Simulation summary

Task: estimate the RPBE at r2SCAN's lattice result for Bi on Si's site next to S on Si's site in diamond cubic Si (Fd-3m) (charge 0, Cs but nearly C3v symmetry, atom: the defect's S, with 3 Si as neighbours).
Answer: highest single-atom vibrational wavenumber in a 64-site cell with one k-point and all other atoms frozen 277 cm-1

Q: What does r2SCAN meta-GGA give for S_{C}-Si_{C} in 4H-SiC (P63mc) (4H polytype, charge 0, C1 symmetry, atom: the defect's Si, with 4 Si as neighbours)?
A: The Einstein wavenumber ν̃_E in the stiffest direction with the remaining atoms held fixed is 541 cm-1, the ν̃_E (intermediate-stiffness axis, all other atoms fixed) is 523 cm-1 and the ν̃_E (softest axis, all other atoms fixed) is 500 cm-1.

Q: What does RPBE at r2SCAN's lattice give for the C_{B} defect in cubic BN (charge -1, Cs symmetry, atom: the defect's C, with 3 N and 1 B as neighbours)?
A: The Einstein wavenumber ν̃_E in the stiffest direction with the remaining atoms held fixed is 1006 cm-1.

Task: estimate the r2SCAN meta-GGA result for N on O's site next to Si on Hf's site in HfO2 (Pca21) (charge +1, at a 3-fold site of O, C1 symmetry, atom: the defect's Si, with 3 O and 1 N as neighbours).
Answer: Einstein wavenumber ν̃_E in the stiffest direction with the remaining atoms held fixed 658 cm-1, ν̃_E (intermediate-stiffness axis, all other atoms fixed) 598 cm-1 and ν̃_E (softest axis, all other atoms fixed) 494 cm-1